Simulation summary

Measurements on Si (Fd-3m) find a defect level below the conduction band of 107.5 meV, or 0.1075 eV (for Mg, donor, optical ionisation energy). HSE06 gives a substitutional Mg dopant in silicon-I (most favourable atomic arrangement for each defect charge) (remark: the spin is unsure) a transition level above valence band (+1/0) of 0.22 eV, a pressure coefficient of the transition level's height above the valence band (+1/0) of -6 meV/GPa and a pressure coefficient of the transition level's depth below the conduction band (+1/0) of -12 meV/GPa. HISS predicts that Sb incorporated on the Al sublattice in α-alumina (M$_{tot}$ = 0 μ_B at q = +2, M$_{tot}$ = 1 μ_B at q = +1) (remark: one charge is never the lowest (negative U); this method missed its lab check) has a transition level above valence band (+2/+1) of 5.22 eV and a transition level below conduction band (+2/+1) of 4.22 eV. DD-r2SCAN predicts that interstitial H next to interstitial H in wurtzite GaN in P63mc (in its lowest form at each charge) (remark: the pair may not be bound; not checked against measurements) has a transition level above valence band (+2/0) of 1.99 eV, a pressure coefficient of the transition level's height above the valence band (+2/0) of -22 meV/GPa and a pressure coefficient of the transition level's depth below the conduction band (+2/0) of 60 meV/GPa. r2SCAN+rVV10 with HSE06 band edges gives interstitial Cu in α-GeSe in Pnma (remark: a lower state may be missing; less sure for a partly filled d or f shell) a transition level above valence band (+1/-1) of 1.00 eV and a transition level below conduction band (+1/-1) of 0.36 eV. HISS predicts that Ru incorporated on the Zr sublattice in baddeleyite (zirconia) (M$_{tot}$ = 1 μ_B at q = -1, M$_{tot}$ = 0 μ_B at q = -2) (remark: this method missed its lab check) has a transition level above valence band (-1/-2) of 4.60 eV and a transition level below conduction band (-1/-2) of 1.54 eV. r²SCAN gives an interstitial B atom in 4H-silicon carbide in P6$_3$mc, no. 186 (M$_{tot}$ = 1 μ_B at q = 0, M$_{tot}$ = 0 μ_B at q = -1) (remark: one charge is never the lowest (negative U); this method missed its lab check) a transition level above valence band (0/-1) of 1.91 eV and a transition level below conduction band (0/-1) of 0.69 eV. r²SCAN predicts that N on the B site in cubic boron nitride (most favourable atomic arrangement for each defect charge) (remark: not checked against measurements) has a transition level above valence band (+1/0) of 2.37 eV, a pressure coefficient of the transition level's height above the valence band (+1/0) of 2 meV/GPa and a pressure coefficient of the transition level's depth below the conduction band (+1/0) of 1 meV/GPa. rev-vdW-DF2 predicts that Y on Se's site in free-standing monolayer 2H-MoSe2 (remark: such values missed their lab check) has a transition level above valence band (+1/0) of 0.21 eV, a transition level below conduction band (+1/0) of 1.29 eV, a transition level relative to the vacuum level (+1/0) of -5.33 eV, a transition level above valence band (0/-1) of 1.15 eV, a transition level below conduction band (0/-1) of 0.35 eV and a transition level relative to the vacuum level (0/-1) of -4.39 eV. HSE06 gives substitutional Bi on the W site in freestanding 2H-WSe$_2$ monolayer (remark: such values missed their lab check) a transition level above valence band (-1/-2) of 2.08 eV, a transition level below conduction band (-1/-2) of 0.00 eV and a transition level relative to the vacuum level (-1/-2) of -3.40 eV. r²SCAN gives interstitial O in amorphous In-Ga-Zn oxide (In:Ga:Zn = 2:3:1) (at a site where it rests at charge 0 as a peroxide ion, with O bonded to Ga at 1.91 Å, In at 2.13 Å, and O bonded to Zn at 2.05 Å, In at 2.25 Å, In at 2.62 Å) (remark: a learned potential made the glass; not checked against measurements, and a related check on crystals missed; one site in one model) a transition level above valence band (0/-2) of 0.42 eV. DD-RSH-CAM gives Y incorporated on the Hf sublattice in orthorhombic HfO$_2$ (hafnium oxide) in Pca2$_1$, no. 29 (remark: this method missed its lab check) a transition level above valence band (+1/-1) of 1.47 eV and a transition level below conduction band (+1/-1) of 5.64 eV. HSE06 predicts that Li on Mg's site next to a vacancy of Mg in MgO in Fm-3m (in its lowest form at each charge) (remark: the pair may not be bound; not checked against measurements) has a transition level above valence band (-1/-2) of 1.33 eV, a pressure coefficient of the transition level's height above the valence band (-1/-2) of 15 meV/GPa and a pressure coefficient of the transition level's depth below the conduction band (-1/-2) of 50 meV/GPa. DD-r2SCAN predicts that Os on Si's site in beta-Si3N4 in P63/m (in its lowest form at each charge) (remark: not checked against measurements) has a transition level above valence band (+1/0) of 2.02 eV, a pressure coefficient of the transition level's height above the valence band (+1/0) of 1 meV/GPa and a pressure coefficient of the transition level's depth below the conduction band (+1/0) of 13 meV/GPa. DD-RSH-CAM gives O on N's site in InAl7N8 in Cm (an ordered alloy, on the 4b site with 3 Al + 1 In neighbours at a mean 1.92 Å) (remark: a lower state may be missing; a charge may not be stable; this method missed its lab check) a transition level above valence band (+1/0) of 4.74 eV, a transition level below conduction band (+1/0) of 0.48 eV, a transition level above valence band (0/-1) of 4.85 eV and a transition level below conduction band (0/-1) of 0.37 eV. r2SCAN+rVV10 predicts that a vacancy of W in free-standing monolayer WSSe (Janus 2H) (remark: such values missed their lab check) has a transition level above valence band (-1/-2) of 2.01 eV, a transition level below conduction band (-1/-2) of -0.16 eV and a transition level relative to the vacuum level (-1/-2) of -3.65 eV. HSE06 gives Bi_Sn defect in a free-standing 1T-SnSe$_2$ monolayer (remark: the defect holds the carrier little better than the perfect sheet does; such values missed their lab check) a transition level above valence band (+2/+1) of -0.60 eV, a transition level below conduction band (+2/+1) of 2.12 eV and a transition level relative to the vacuum level (+2/+1) of -7.18 eV. r2SCAN with HSE06 band edges predicts that Sr incorporated on the Ge sublattice in tetragonal ordered Ge$_{0.25}$Si$_{0.75}$ in P-4m2, no. 115 (chemically ordered alloy) (remark: a charge may not be stable; this method missed its lab check) has a transition level above valence band (-1/-2) of 0.90 eV and a transition level below conduction band (-1/-2) of 0.03 eV. r²SCAN predicts that nitrogen incorporated in place of oxygen in the amorphous InGaZnO$_4$ network (O site originally coordinated by three Zn (1.92, 1.95, 2.22 Å) and one In (2.09 Å)) (remark: a learned potential made the glass; not checked against measurements, and a related check on crystals missed; one site in one model) has a transition level above valence band (+1/-1) of 0.87 eV. DD-RSH-CAM predicts that an interstitial Zn atom in trigonal tellurium in P3$_1$21, no. 152 (remark: an unsure finite-size correction; a lower state may be missing; spin-orbit coupling matters here, and is left out; a charge may not be stable; this method missed its lab check) has a transition level above valence band (+2/0) of 0.29 eV and a transition level below conduction band (+2/0) of 0.16 eV. DD-r2SCAN predicts that a substitutional Y dopant in diamond (carbon) (most favourable atomic arrangement for each defect charge) (remark: the spin is unsure) has a transition level above valence band (+1/0) of 1.38 eV, a pressure coefficient of the transition level's height above the valence band (+1/0) of 1 meV/GPa and a pressure coefficient of the transition level's depth below the conduction band (+1/0) of 5 meV/GPa. HSE06 gives free-standing MoSi$_2$N$_4$ monolayer with Sn at the Si site (remark: such values missed their lab check) a transition level above valence band (0/-1) of 1.24 eV, a transition level below conduction band (0/-1) of 1.04 eV and a transition level relative to the vacuum level (0/-1) of -4.55 eV. HSE06 on r2SCAN geometries predicts that one additional Sn atom in an amorphous SiOₓ network with x = 1.5 (mean over the most stable site of each cell) (remark: not checked against measurements; the glass is a bond-switching model) has a transition level above valence band (+2/+1) of 0.59 eV and a transition level above valence band (+1/0) of 1.76 eV. DD-r2SCAN predicts that a complex of Zn incorporated on the Al sublattice and a N vacancy in wurtzite aluminum nitride (most favourable atomic arrangement for each defect charge) (remark: not checked against measurements) has a transition level above valence band (+1/0) of 1.97 eV, a pressure coefficient of the transition level's height above the valence band (+1/0) of -28 meV/GPa and a pressure coefficient of the transition level's depth below the conduction band (+1/0) of 72 meV/GPa. r2SCAN with HSE06 band edges gives Rh incorporated on the Ge sublattice in zinc blende Ge$_{0.5}$Si$_{0.5}$ in F-43m, no. 216 (remark: less sure for a partly filled d or f shell) a transition level above valence band (+1/0) of 0.36 eV and a transition level below conduction band (+1/0) of 0.73 eV. HSE06 gives Na incorporated on the As sublattice in α-arsenic telluride in C2/m, no. 12 (4i Wyckoff site, 3 Te neighbours, mean distance 2.66 Å) (remark: a lower state may be missing; spin-orbit coupling matters here, and is left out; this method missed its lab check) a transition level above valence band (0/-2) of 0.21 eV and a transition level below conduction band (0/-2) of 0.55 eV. HSE06 predicts that N on O's site in HfZrO4 in Pc (an ordered alloy, in its lowest form at each charge) (remark: not checked against measurements) has a transition level above valence band (+2/+1) of 1.77 eV, a pressure coefficient of the transition level's height above the valence band (+2/+1) of -10 meV/GPa and a pressure coefficient of the transition level's depth below the conduction band (+2/+1) of 21 meV/GPa. DD-RSH-CAM gives Sn incorporated on the Zn sublattice in cubic ZnTe (zinc telluride) in F-43m, no. 216 (remark: spin-orbit coupling matters here, and is left out; a charge may not be stable) a transition level above valence band (+2/+1) of 0.96 eV, a transition level below conduction band (+2/+1) of 1.85 eV, a transition level above valence band (+1/0) of 1.13 eV, a transition level below conduction band (+1/0) of 1.67 eV, a transition level above valence band (0/-2) of 2.63 eV and a transition level below conduction band (0/-2) of 0.17 eV. HSE06 + a hydrogenic model with r2SCAN's band mass gives an interstitial Ta atom in tausonite (strontium titanate) (remark: a lower state may be missing; spin-orbit coupling matters here, and is left out; less sure for a partly filled d or f shell; an unsure finite-size correction; the host's gap is unsure; this method missed its lab check) a transition level above valence band (+5/+4) of 3.31 eV and a transition level below conduction band (+5/+4) of 0.03 eV. DD-r2SCAN predicts that a complex of C incorporated on the As sublattice and an As vacancy in zinc blende aluminum arsenide (most favourable atomic arrangement for each defect charge) (remark: the pair may not be bound; not checked against measurements) has a transition level above valence band (0/-2) of 1.82 eV, a pressure coefficient of the transition level's height above the valence band (0/-2) of -28 meV/GPa and a pressure coefficient of the transition level's depth below the conduction band (0/-2) of 10 meV/GPa. dielectric-dependent range-separated hybrid r2SCAN predicts that vacancy–substitutional complex V_S–Y_Mo in a freestanding 2H-MoS$_2$ sheet (remark: such values missed their lab check) has a transition level above valence band (+1/0) of 0.40 eV, a transition level below conduction band (+1/0) of 2.36 eV, a transition level relative to the vacuum level (+1/0) of -6.26 eV, a transition level above valence band (0/-1) of 1.32 eV, a transition level below conduction band (0/-1) of 1.44 eV and a transition level relative to the vacuum level (0/-1) of -5.34 eV. r2SCAN with HSE06 band edges + a polaron self-interaction correction predicts that Ba on Y's site in cubic Y2O3 in Ia-3 (on the 8a site with 6 O neighbours at a mean 2.28 Å) (remark: the host's gap may be too narrow; this method missed its lab check) has a transition level above valence band (0/-1) of 1.14 eV and a transition level below conduction band (0/-1) of 4.52 eV. HSE06 predicts that an interstitial Si atom in monoclinic ordered Ga$_{0.125}$Al$_{0.875}$N in Cm, no. 8 (chemically ordered alloy) (remark: a lower state may be missing; the host's gap may be too narrow; this method missed its lab check) has a transition level above valence band (+4/+2) of 2.21 eV, a transition level below conduction band (+4/+2) of 3.02 eV, a transition level above valence band (+2/0) of 3.42 eV, a transition level below conduction band (+2/0) of 1.81 eV, a transition level above valence band (0/-1) of 4.18 eV and a transition level below conduction band (0/-1) of 1.04 eV.